{"formula": "Sr2YAlO5", "sg": "Imma", "xc": "HSE06", "calculated band gap [eV]": 4.4}
{"formula": "alpha-SrHPO4", "sg": "P-1", "case": "carriers: electrons", "xc": "HSE06 with spin-orbit coupling where it matters, at 300 K", "electron density-of-states effective mass (HSE06) [m_0]": 0.49}
{"formula": "TiP-type HfAs", "sg": "P6_3/mmc", "xc": "r²SCAN", "magnetization M [μB per atom]": 0.0}
{"formula": "BiMgSbO6", "sg": "P321", "xc": "r2SCAN+rVV10", "magnetization M [μB per atom]": 0.0}
{"formula": "Sr4CdSn11O16(110)", "sg": "P1", "xc": "r²SCAN", "surface energy σ [J m-2]": 0.5}
{"formula": "Cs2CaBeCl6", "sg": "Fm-3m", "xc": "r²SCAN", "ΔEf [eV/atom]": -2.1}
{"formula": "TiV2O7", "sg": "Pa-3", "xc": "r²SCAN", "ρ [g/cc]": 2.77, "energy relative to competing phases [meV/atom]": -18, "cohesive energy per atom [eV/atom]": 6.14}
{"formula": "Hf2V3Re(11-22)", "sg": "P6_3/mmc", "xc": "r²SCAN", "surface energy σ [J m-2]": 2.7}